{"compound": "amorphous InGaZnO4 of low density (5.24 g/cm³)", "system": "In atom (bonded to 5 O at 2.03 to 2.29 Å), defect-free, quenched sample 7", "method": "HSE06 on r2SCAN geometries", "remark": "such values missed their lab check, which had only other elements; a learned potential made the glass", "C_Q(¹¹⁵In) [MHz]": -140}
{"compound": "low quartz (SiO2)", "system": "defect pair of B at the Si position and an O vacancy (B_Si–V_O), net spin moment: 1 μB for charge 0, 0 μB for charge -1", "method": "HSE06", "remark": "the pair isn't bound at some charges; such energies were too low in their lab check", "vertical emission energy for radiative electron capture at charge state 0 [eV]": 0.76, "vertical defect-to-conduction-band transition energy, initial charge -1 [eV]": 5.53, "classical (Franck-Condon) emission energy for radiative hole capture at charge -1 [eV]": 2.29, "vertical absorption energy for exciting a valence band electron to the defect at charge 0 [eV]": 7.06}